First-principles data

C6H6CdN4 (space group P-1) by r²SCAN+rVV10 => elastic constant (C44) 7.5 GPa, elastic constant (C55) 8.0 GPa, elastic constant (C66) 6.7 GPa, elastic constant (C14) 2.5 GPa, elastic constant (C15) 2.8 GPa, elastic constant (C16) 1.1 GPa
YPtSn4 (space group Cmcm) by r2SCAN => unscreened plasma energy of free electrons 4.53 eV, least unscreened plasma energy over polarisations 2.10 eV, lowest plasmon 13.75 eV, plasmonic quality −ε1/ε2 at 633 nm 0.23, sunlight absorbed by an opaque piece 35 %, daylight through a 10 nm film 17 %
ZrCoZn3 (space group P21/m) by r2SCAN => states at the Fermi level 0.49 per eV per atom
LaTaGe3 (space group P63/mmc) by r2SCAN => mean interband ε2 from 800 to 2500 nm 23
CaZn2Ge2 (space group P4/nmm) by r2SCAN => mean interband ε2 from 800 to 2500 nm 13
Mg5CuZn4 (space group P4/mmm) by r2SCAN => resistivity times mean free path along worst axis 10.2 ×10⁻¹⁶ Ω m²
BiInSnO6 (space group P42nm) by r2SCAN => electrons per atom (filled shells, In 5p) 0.7, band centre from the valence band top (filled shells, In 5p) -3.11 eV, electrons per atom (filled shells, Sn 5s) 0.6, band centre from the valence band top (filled shells, Sn 5s) -6.32 eV, electrons per atom (filled shells, Sn 5p) 0.9, band centre from the valence band top (filled shells, Sn 5p) -3.68 eV
Ca2HgF6 (space group Immm) by HSE06 => theoretical least direct gap 5.10 eV, theoretical band gap with spin-orbit coupling 4.91 eV, theoretical least direct gap with spin-orbit coupling 4.94 eV